- short-circuited Rh(110)/Pca2_1-Hf0.5Zr0.5O2(001)/Rh(110) heterostructure, 8 cation planes thick, ordered alloy, fcc Rh strained to fit the film, abrupt single-domain model, polarization counted from cubic fluorite, polarized from bottom to top, with one O moved from the film's outermost layer into the electrode at the bottom interface, one per 79 Å², neutral cell, planes counted from the interface that the polarization points away from: r2SCAN+rVV10 (remark: not checked against measurements; the moved atom left the layer that it was put in) shift of the local bands in cation layer 7 caused by the defect, measured from the Fermi energy -0.03 eV, shift of the local bands in cation layer 8 caused by the defect, measured from the Fermi energy -0.01 eV
- intermetallic Al2Sc (Fd-3m), anti-site disordering, LRO parameter 0.76, ordered = 1, random = 0: r2SCAN on PBEsol geometries Fermi-level DOS per atom 0.57 states/(eV atom), excess energy per atom over the defect-free crystal 0.149 eV per atom
- the reaction BH2OH* → BHOH* + H* on W(110): rev-vdW-DF2 r(B···H) of the scissile bond in the transition structure 1.54 angstrom, modulus of the imaginary harmonic frequency of the transition structure on a rigid slab 258 1/cm, q_Bader(ads) at the TS -0.70 e, ZPE difference between transition state and initial state -0.11 eV
- reaction RhCp(CO)2* → RhCp(CO)* + CO* on Rh(111) precovered with 5.7 NH per nm², 1.57 nm² surface supercell: rev-vdW-DF2 r(Rh···C) of the scissile bond in the transition structure 2.66 angstrom, modulus of the imaginary harmonic frequency of the transition structure on a rigid slab 139 1/cm, q_Bader(ads) at the TS -0.32 e, ZPE difference between transition state and initial state -0.02 eV
- one gold atom on a suspended hexagonal BN single layer containing a double vacancy, at its landing site: r2SCAN+rVV10 Bader charge on the Au atom -0.04 e, Hirshfeld moment on Au 0.18 Bohr magnetons, net spin moment 1 Bohr magnetons, r_min(Au–B) 2.04 angstrom, r_min(Au–N) 2.07 angstrom
- zinc indium gallium oxide ZnInGaO4 (R3m), Ge-on-Ga substitution, ordered cell, defect charge +1, defect density 1e20 cm⁻³, scattering by free carriers not included: HSE06 (partly with r2SCAN force constants) + T-matrix and Boltzmann transport (remark: the same calculation in r2SCAN missed its lab check on dopants that give free carriers; the defect's scattering is probably a little low; the real, disordered material conducts heat much less well) mode-averaged phonon-defect scattering rate at ν = 0.5 THz 0.0022 ns⁻¹, mode-averaged phonon-defect scattering rate at ν = 1 THz 0.031 ns⁻¹, mode-averaged phonon-defect scattering rate at ν = 1.5 THz 0.14 ns⁻¹, mode-averaged phonon-defect scattering rate at ν = 2 THz 0.46 ns⁻¹, mode-averaged phonon-defect scattering rate at ν = 3 THz 14 ns⁻¹, mode-averaged phonon-defect scattering rate at ν = 4 THz 6.6 ns⁻¹
- gaseous BCl2(OH), name: dichloro(hydroxy)borane: CCSD(T)//ωB97X-D3(BJ) (remark: not checked against measurements; the ion is at best metastable) EA_adiab -0.28 eV, vertical detachment energy of the anion 1.17 eV
- CsCl-type RuSi(110)/6.7 O atoms per nm²/CsCl-type RuSi(110) junction, bottom layer named first, in-plane close-packed directions parallel: r2SCAN + Landauer transport (remark: this method missed its lab check on sharp joins of pure metals; an idealized interface; a lower structure may exist) RA 7.16 fΩ m², average probability of electron reflection 75.5 %, specific Landauer conductance (per unit area) 0.1053 ×10¹⁵ S/m²